C18H20Li2O12 [P-1] | r2SCAN+rVV10 | elastic stiffness C24 3.2 GPa | elastic stiffness C25 0.0 GPa | elastic stiffness C26 -0.5 GPa | elastic stiffness C34 8.5 GPa | elastic stiffness C35 14.7 GPa | elastic stiffness C36 2.8 GPa
Sc3IrGe3 [Cmcm] | r2SCAN | Drude plasma frequency 2.57 eV | root mean square (RMS) electron velocity on the Fermi surface 2.59 ×10⁵ m/s | product of electrical resistivity ρ and carrier mean free path λ 20.6 ×10⁻¹⁶ Ω m² | ħω_p,min 2.36 eV | maximum plasma frequency 2.71 eV | product of bulk resistivity and mean free path (ρ_0λ) along the optimal axis 18.1 ×10⁻¹⁶ Ω m²
Hf4ZnSnN2 [P-6m2] | r2SCAN | tin 5p occupation number per atom 2.7 | centroid of the occupied Sn 5p PDOS (E_F = 0) -3.94 eV | nitrogen 2p occupation number per atom 4.0 | centroid of the occupied N 2p PDOS (E_F = 0) -5.96 eV
YAu2ZnAl [I-4m2] | r2SCAN | aluminum 3p occupation number per atom 2.7 | centroid of the occupied Al 3p PDOS (E_F = 0) -3.64 eV
Li7SbO6 [R3] | r2SCAN | average Li Bader charge 0.88 e | average Sb Bader charge 2.98 e | average O Bader charge -1.53 e
BaNi2Al5 [Immm] | r2SCAN (remark: metallic, and in good metals electrons carry most of the heat) | bulk-to-shear modulus ratio 1.29 | longitudinal sound velocity 5.82 km s⁻¹ | shear wave velocity 3.59 km s⁻¹ | Debye velocity 3.96 km s⁻¹ | Debye temperature 447 K | κ_ph,min 1.0 W/m-K
Ba3SrSi8O8N8 [P1] | r2SCAN | electron effective mass along the b axis 0.62 m0 | a-axis electron effective mass 1.0 m0
Sc2NiGe2 [P4/mbm] | r2SCAN | calculated band gap E_g 0.00 eV